1. Mo [Im-3m, cubic], Ta_Mo + O_i defect complex, 108-atom host supercell: RPBE on rescaled r2SCAN geometries (remark: not checked against measurements; only an order of magnitude, with no vibrational entropy) log10 of the equilibrium pairing constant (the pairs' concentration over the product of the lone atoms', all per host atom, in dilute solution at 100 °C) 4.2, log10 of the equilibrium pairing constant (the pairs' concentration over the product of the lone atoms', all per host atom, in dilute solution at 400 °C) 2.6